Simulation summary

[r2SCAN+D3(BJ)-ATM] RhLa4O7 (C2/m, No. 12), V(O)⁰ (site 3 of 4), calculated in a cell of 36 atoms: density of states within about 0.4 eV of the Fermi level = 0.158 states/eV per atom
[HSE06 hybrid DFT] In2Ti6N (P4/mmm, No. 123), Sn(In), site fraction 1/8: density of states within about 0.4 eV of the Fermi level = 0.784 states/eV per atom
[HISS] Ti5Se4 (I4/m, No. 87), La(Ti) (7-fold site), dopant: La, 20%: density of states within about 0.4 eV of the Fermi level = 0.545 states/eV per atom
[HISS] GeSi12C (R3m), Ga substituting for Ge, 1 in 4: density of states within about 0.4 eV of the Fermi level = 0.058 states/eV per atom
[HSEsol] Hf3Se4Te2 (P3m1, No. 156), V(Te)⁰ (site 2 of 2), calculated in a cell of 36 atoms: density of states within about 0.4 eV of the Fermi level = 0.181 states/eV per atom
[r2SCAN meta-GGA] ScHfZr2 (P4/mmm), Ta substituting for Hf, 1 in 8: density of states within about 0.4 eV of the Fermi level = 1.355 states/eV per atom
[HSE06 hybrid DFT] Mo2RhPt (P4/mmm), neutral Pt-on-Rh antisite, 32-atom cell: density of states within about 0.4 eV of the Fermi level = 0.515 states/eV per atom
[DFT (PBEsol)] InCdGaZr5 (Ima2, No. 46): density of states within about 0.4 eV of the Fermi level = 1.148 states/eV per atom, energy of mixing from Zr5GaCd2 and Zr5GaIn2 in the I4/mcm structure = -0.990 meV/atom
[r2SCAN meta-GGA] CuAuBa2 (Amm2, No. 38), V(Ba)⁰ (6-fold site), calculated in a cell of 24 atoms: density of states within about 0.4 eV of the Fermi level = 0.682 states/eV per atom
[optB88-vdW] IrLi6KO6 (R-3m, No. 166), V(Li)⁰, calculated in a cell of 28 atoms (remark: doubtful: the run may have ended in a false, metastable or unconverged electronic or spin state): density of states within about 0.4 eV of the Fermi level = 0.359 states/eV per atom, spin polarisation near the Fermi level = -32.18 %, net spin moment of the cell = 3.487 μB, largest spin moment on one atom = 1.382 μB
[BEEF-vdW] Ni6Pd2CoMn (C2, No. 5): density of states within about 0.4 eV of the Fermi level = 1.200 states/eV per atom, spin polarisation near the Fermi level = -55.04 %, largest spin moment on one atom = 3.364 μB
[AM05] ZnNi12Sb3 (P4/mmm, No. 123), Ag(Ni) (site 3 of 5), dopant: Ag, 4.17%: density of states within about 0.4 eV of the Fermi level = 0.792 states/eV per atom
[r2SCAN-L] NiYB4 (I4/mmm, No. 139), V(Y)⁰ (site 2 of 2), calculated in a cell of 24 atoms: density of states within about 0.4 eV of the Fermi level = 0.253 states/eV per atom
[r2SCAN meta-GGA] ThSi2-type YSi2 (I4_1/amd, No. 141): density of states within about 0.4 eV of the Fermi level = 0.425 states/eV per atom
[EV93] SnGa2Sc5 (Fmmm, No. 69): density of states within about 0.4 eV of the Fermi level = 1.058 states/eV per atom
[optB88-vdW] Ni9HfSi2 (P4/mmm, No. 123), V(Hf)⁰, calculated in a cell of 48 atoms: density of states within about 0.4 eV of the Fermi level = 0.790 states/eV per atom
[r2SCAN meta-GGA] Pd8Rh (I4/mmm, No. 139): density of states within about 0.4 eV of the Fermi level = 1.739 states/eV per atom
[BEEF-vdW] ordered HfTa0.5Nb1.5N3 (P3m1, No. 156), Zr(Hf) (site 1 of 2), site fraction 1/8: density of states within about 0.4 eV of the Fermi level = 0.276 states/eV per atom
[DFT (PBEsol)] TiPt3Cu2 (P2/m): density of states within about 0.4 eV of the Fermi level = 0.410 states/eV per atom
[DFT (PBEsol)] AgAu2Sr5 (Fmmm, No. 69), Cu(Au) (site 2 of 2), site fraction 1/8: density of states within about 0.4 eV of the Fermi level = 0.646 states/eV per atom
[DFT-LDA] LaYSbBi (R3m, No. 160), Se(Sb), site fraction 1/7: density of states within about 0.4 eV of the Fermi level = 0.193 states/eV per atom
[r2SCAN meta-GGA] tetragonal Cu3AsS4, Te(Cu) (site 1 of 2), site fraction 1/12: density of states within about 0.4 eV of the Fermi level = 0.359 states/eV per atom
[SG4] L12 Ni3Ge (Pm-3m, No. 221), Pb(Ge), site fraction 1/8: density of states within about 0.4 eV of the Fermi level = 0.729 states/eV per atom
[DFT (PBEsol)] Fe3PtPd2 (Pmmm), neutral Fe-on-Pt antisite, 36-atom cell: density of states within about 0.4 eV of the Fermi level = 0.800 states/eV per atom, spin polarisation near the Fermi level = -49.06 %, net spin moment of the cell = 60.71 μB, largest spin moment on one atom = 3.010 μB